| compound | case | method | remark | result |
|---|---|---|---|---|
| amorphous SiO2 with 4.1 OH per nm² | reaction O-H* + MoCl5 → O-MoCl4* + HCl at a full inhibitor layer of (tert-butyl)(dimethylamino)dimethylsilane (bound by SiMe2(tBu)(NMe2) + H* → SiC6H15* + C2H7N; 2.1 per nm²), 1.45 nm² cell | r2SCAN+rVV10 | not checked against measurements; one patch of a glass that a learned potential made; the slab has a lower form | energy of the transition state with respect to the separated reactants 0.59 eV; transition-state energy relative to the adsorbed state 1.29 eV; shift of the transition-state energy by the inhibitor, inhibited less uninhibited surface, each at its best site 1.00 eV; adsorbed-product state energy with respect to the isolated reactants 0.32 eV; energy of the separated products relative to the separated reactants -0.03 eV |
| bare W(110) | reaction Hf(MeCp)2Me(OMe) → C14H19HfO* + H* (by C-H scission; Hf(MeCp)2Me(OMe) = methoxo(methyl)bis(methylcyclopentadienyl)hafnium) at a full inhibitor layer of acetic acid (bound by AcOH → C2H3O2* + ½ H2; 7.4 per nm²), less one molecule per cell,, 1.48 nm² cell | optB88-vdW//r2SCAN+rVV10 | not checked against measurements; an unconfirmed saddle | energy of the transition state with respect to the separated reactants 1.84 eV; transition-state energy relative to the adsorbed state 2.57 eV; shift of the transition-state energy by the inhibitor, inhibited less uninhibited surface, each at its best site 4.07 eV |
| bare Ru(0001) | reaction Hf(NMe2)4 → Hf(NMe2)3* + NMe2* (Hf(NMe2)4 = tetrakis(dimethylamido)hafnium) at a full inhibitor layer of butanoic acid (bound by nPrCOOH → C4H7O2* + ½ H2; 6.3 per nm²), less one molecule per cell,, 1.57 nm² cell | optB88-vdW//r2SCAN+rVV10 | not checked against measurements; from a constrained structure, not a true saddle | energy of the transition state with respect to the separated reactants 4.04 eV; transition-state energy relative to the adsorbed state 4.81 eV; shift of the transition-state energy by the inhibitor, inhibited less uninhibited surface, each at its best site 6.60 eV |
| bare Mo(110) | reaction Hf(NMe2)4 → Hf(NMe2)3* + NMe2* (Hf(NMe2)4 = tetrakis(dimethylamido)hafnium) at a full inhibitor layer of acetylacetone (enol) (bound by Hacac → C5H7O2* + ½ H2; 3.3 per nm²), 1.54 nm² cell | r2SCAN+rVV10 | not checked against measurements; from a constrained structure, not a true saddle; the inhibitors move aside, over an unknown barrier | energy of the transition state with respect to the separated reactants 4.00 eV; transition-state energy relative to the adsorbed state 4.77 eV; shift of the transition-state energy by the inhibitor, inhibited less uninhibited surface, each at its best site 7.20 eV |